First-principles data

Within r²SCAN, Co2IrPd2 (Immm) is found to have a largest atom-resolved magnetic moment of 2.22 Bohr magnetons, a saturation magnetization of 0.96 T, a spin polarization ratio at the Fermi energy (absolute value) of 58 % and an energy by which FM order is favored over the best competing order of 18.3 meV per magnetic atom.

Within r²SCAN, LaMn2F7 (I4/mmm) is found to have a largest atom-resolved magnetic moment of 4.39 Bohr magnetons, a saturation magnetization of 0.00 T and an energy by which FM order is favored over the best competing order of -11 meV per magnetic atom.